Calculated properties

Q: What does DFT-PBEsol give for In-site Ca (Ca(In)) in InVO4-V (substituted fraction x = 1/4)?
A: The substitution energy is -1.64 eV.